Within rev-vdW-DF2, CO/Ru(10-11) (0.93 nm² of surface per periodic cell) (remark: a forced packing, past saturation) is found to have an average binding energy per adsorbate at 16.2 per nm², with negative meaning bound of -1.38 eV.

CO/W(110) (1.14 nm² of surface per periodic cell) was studied in rev-vdW-DF2 (remark: at best metastable in rev-vdW-DF2; a forced packing, past saturation), where its average binding energy per adsorbate at 18.4 per nm², with negative meaning bound equals -0.89 eV.

CO/Mo(110) (1.12 nm² of surface per periodic cell) was studied in optB88-vdW//rev-vdW-DF2 (remark: a forced packing, past saturation; lies above a mixture of thinner and denser layers in rev-vdW-DF2), where its average binding energy per adsorbate at 15.2 per nm², with negative meaning bound equals -1.35 eV.

Within optB88-vdW//rev-vdW-DF2, an adlayer of tmeda on Co/Si-terminated CoSi2(110) (1.62 nm² cell, tmeda: tetramethylethylenediamine) (remark: not checked against measurements) is found to have an average binding energy per adsorbate at 0.6 per nm², with negative meaning bound of -1.60 eV, an average binding energy per adsorbate at 1.2 per nm², with negative meaning bound of -1.49 eV, an average binding energy per adsorbate at 1.9 per nm², with negative meaning bound of -1.33 eV and an average binding energy per adsorbate at 2.5 per nm², with negative meaning bound of -1.23 eV.